Task: estimate the r2SCAN result for Ti3Te4 (space group C2/m).
Answer: states at the Fermi level per eV per atom of its element (Ti 3d) 1.31, states at the Fermi level per eV per atom of its element (Te 5s) 0.004 and states at the Fermi level per eV per atom of its element (Te 5p) 0.083

Task: estimate the r2SCAN+rVV10 result for Ba2Au (space group C2/m).
Answer: states at the Fermi level per eV per atom of its element (Ba 5d) 0.88 and states at the Fermi level per eV per atom of its element (Au 5d) 0.026

Task: estimate the r2SCAN result for SnRhRuHf (space group I-4m2).
Answer: states at the Fermi level per eV per atom of its element (Hf 5d) 0.21, states at the Fermi level per eV per atom of its element (Ru 4d) 0.31, states at the Fermi level per eV per atom of its element (Rh 4d) 0.25, states at the Fermi level per eV per atom of its element (Sn 5s) 0.016 and states at the Fermi level per eV per atom of its element (Sn 5p) 0.15

Q: What does r2SCAN give for AlPd3Ti2 (space group P2/m)?
A: The states at the Fermi level per eV per atom of its element (Ti 3d) is 0.86, the states at the Fermi level per eV per atom of its element (Pd 4d) is 0.21 and the states at the Fermi level per eV per atom of its element (Al 3p) is 0.25.

Q: What does r2SCAN give for YSr (space group P4/nmm)?
A: The states at the Fermi level per eV per atom of its element (Sr 4d) is 0.65 and the states at the Fermi level per eV per atom of its element (Y 4d) is 0.81.

Task: estimate the r2SCAN result for Pt2Co (space group Cmcm).
Answer: states at the Fermi level per eV per atom of its element (Co 3d) 0.89 and states at the Fermi level per eV per atom of its element (Pt 5d) 0.50

Task: estimate the r2SCAN+rVV10 result for BaMgP (space group P4/nmm).
Answer: states at the Fermi level per eV per atom of its element (Ba 5d) 0.65 and states at the Fermi level per eV per atom of its element (P 3p) 0.026

Q: What does r2SCAN give for Ca6PN2 (space group C2/m)?
A: The states at the Fermi level per eV per atom of its element (Ca 3d) is 0.032, the states at the Fermi level per eV per atom of its element (P 3p) is 0.031 and the states at the Fermi level per eV per atom of its element (N 2p) is 0.010.

Q: What does r2SCAN give for In3Pd4Ti2 (space group C2/m)?
A: The states at the Fermi level per eV per atom of its element (Ti 3d) is 1.61, the states at the Fermi level per eV per atom of its element (Pd 4d) is 0.28, the states at the Fermi level per eV per atom of its element (In 5s) is 0.034 and the states at the Fermi level per eV per atom of its element (In 5p) is 0.27.

Task: estimate the r2SCAN result for Zr3Eu5S12 (space group P-62m).
Answer: states at the Fermi level per eV per atom of its element (Eu 5d) 0.045, states at the Fermi level per eV per atom of its element (Eu 4f) 3.45, states at the Fermi level per eV per atom of its element (Zr 4d) 0.024 and states at the Fermi level per eV per atom of its element (S 3p) 0.092

Task: estimate the r2SCAN+rVV10 result for Rh3LaBa7 (space group R3m).
Answer: states at the Fermi level per eV per atom of its element (Ba 5d) 0.52, states at the Fermi level per eV per atom of its element (La 5d) 0.52, states at the Fermi level per eV per atom of its element (La 4f) 0.017 and states at the Fermi level per eV per atom of its element (Rh 4d) 0.087

Task: estimate the r2SCAN result for NpAgLi2Se4 (space group P2/m).
Answer: states at the Fermi level per eV per atom of its element (Ag 4d) 0.39, states at the Fermi level per eV per atom of its element (Np 6d) 0.070, states at the Fermi level per eV per atom of its element (Np 5f) 0.39 and states at the Fermi level per eV per atom of its element (Se 4p) 0.52

Q: What does r2SCAN give for CoIr5Ga4 (space group P4/mmm)?
A: The states at the Fermi level per eV per atom of its element (Co 3d) is 1.18, the states at the Fermi level per eV per atom of its element (Ir 5d) is 0.23, the states at the Fermi level per eV per atom of its element (Ga 4s) is 0.035 and the states at the Fermi level per eV per atom of its element (Ga 4p) is 0.049.

Task: estimate the r2SCAN result for Ni6TiZr5 (space group C2/m).
Answer: states at the Fermi level per eV per atom of its element (Zr 4d) 0.89, states at the Fermi level per eV per atom of its element (Ti 3d) 0.85 and states at the Fermi level per eV per atom of its element (Ni 3d) 0.37

Task: estimate the r2SCAN result for Ca2La3Mg2 (space group Cmmm).
Answer: states at the Fermi level per eV per atom of its element (Ca 3d) 0.81, states at the Fermi level per eV per atom of its element (La 5d) 1.21 and states at the Fermi level per eV per atom of its element (La 4f) 0.12